Simulation summary

crystal, symmetry, system, theory, remark, formation energy from the elements [eV per atom], experiment
Co3Pt2, C2/m, -, LDA, doubtful: it includes the strain energy of another functional's geometry, -0.02, -
Ta3CN2, P-3m1, -, PBEsol, -, -0.84, -
InS, P6_3/mmc, -, PBE+D3(BJ), -, -0.59, "InS (Pnnm): formation enthalpy = -138.1 kJ/mol, or -0.7157 eV/atom (298.15 K)"
ZrRuC, P-62m, -, BLYP, doubtful: it includes the strain energy of another functional's geometry, -0.27, -
TaV2Si3C6, P3m1, -, PET-MAD-S 1.6 (machine-learned potential), -, -0.15, -
CdHgCl2Br2, P2_1/m, "P21/m chemical order, 67% hetero-pairs", PBE+D3(BJ), -, -0.92, -
In3Ga2N4As, R3m, -, LDA, -, -0.31, -
TaInSe2, P-6m2, -, PBEsol, -, -0.67, -
InNaO, P4/mmm, -, WC, doubtful: it includes the strain energy of another functional's geometry, -0.98, -
Al2Cu3, R-3m, -, SevenNet-l3i5 (machine-learned potential), -, -0.02, Al2Cu3 (phase not stated): formation enthalpy = -26.2 kcal/mol (298 K)
Ga2NAs, R3m, -, PBEsol, -, -0.13, -
Ti3VNi2, Fd-3m, -, PBE, -, -0.24, -